DFT results

[SevenNet-0 (machine-learned potential)] Zr3TiO8 (zirconium titanium oxide) in #38: volume per atom = 11.4 Å³ per atom